Simulation summary

[PET-MAD-S 1.6 (machine-learned potential)] TlSe-type GaInTe₂ [I4/mcm, no. 140], under biaxial strain of +1% in the (110) plane: energy relative to the unstrained cell = 0.890 meV/atom, mean in-plane stress, positive in tension = 0.450 GPa
[mBJ] monoclinic Cd₂Zn₂OTe₃ [C2, no. 5]: theoretical band gap = 1.06 eV
[optB86b-vdW] tetragonal intermetallic W₂Au₃Zn [P4/mmm, no. 123]: theoretical band gap = 0.00 eV
[HSE06 hybrid DFT] cubic nickel copper telluride (NiCuTe) [F-43m, no. 216], under biaxial strain of -2% in the (001) plane: volume = 16.3 Å³/atom
[PET-OMAD-S (machine-learned potential)] tetragonal potassium metagallate [I-42d, no. 122]: bulk modulus = 64 GPa
[AM05] cubic intermetallic CuZn₆ [Fm-3m, no. 225]: theoretical band gap = 0.00 eV
[PET-OMat-S+D3(BJ) (machine-learned potential)] KNaS [P4/nmm]: volume = 27.2 Å³/atom
[PET-OMAD-S (machine-learned potential)] orthorhombic niobium digermanide [Fddd, no. 70]: volume = 15.9 Å³/atom